rev-vdW-DF2 predicts that hexagonal BN in P-6m2, hexagonal has a lowest zone-center optical phonon frequency (negative if imaginary) of 48.80 1/cm.
GGA-PBEsol gives tetragonal ordered InP0.5As0.5 in I-42d, tetragonal a lowest zone-center optical phonon frequency (negative if imaginary) of 54.97 1/cm.
MACE-MPA-0 (machine-learned potential) predicts that trigonal SSeTeZn3 in P3m1, trigonal has a lowest zone-center optical phonon frequency (negative if imaginary) of 40.96 1/cm.
PET-OMat-S (machine-learned potential) gives trigonal CoFe3NiPt in P3m1, trigonal a lowest zone-center optical phonon frequency (negative if imaginary) of 114.2 1/cm.
SevenNet-l3i5 (machine-learned potential) predicts that hexagonal AgAl2CuO4 in P-6m2, hexagonal has a lowest zone-center optical phonon frequency (negative if imaginary) of 53.73 1/cm.
PET-OMat-S (machine-learned potential) gives MnFe3B2 in Fmm2 a lowest zone-center optical phonon frequency (negative if imaginary) of 132.9 1/cm.
SevenNet-0 (machine-learned potential) predicts that Sn2Ge3Se2Te3 in Cm has a lowest zone-center optical phonon frequency (negative if imaginary) of 24.33 1/cm.
PET-OMat-S (machine-learned potential) predicts that monoclinic Si6TaW2 in C2/m, monoclinic has a lowest zone-center optical phonon frequency (negative if imaginary) of 124.5 1/cm.